At the r²SCAN level, an O atom (bonded to 1 Ga and 3 Zn; 3.47 Å from the defect) at interstitial H (charge -1; as a hydroxyl; nearest metals Zn at 2.4 Å, Ga at 2.4 Å, Ga at 2.5 Å, In at 2.7 Å and Zn at 2.7 Å) in amorphous InGaZnO₄ generated with a cooling rate of 270 K/ps (remark: not checked against measurements; a learned potential made the glass; the structure isn't a minimum in HSE06; it may ionize in a larger cell; metals trap two of the electrons, and in HSE06 such forms are almost never as stable as charge +1; without the cell's charged background, about 0.2 eV higher per unit of positive charge; with the core hole its sign may differ) shows an initial-state O 1s binding-energy shift (relative to its element's mean in the defect-free film) of 0.25 eV and an initial-state O 1s binding-energy shift (relative to the same atom without the defect) of 0.02 eV.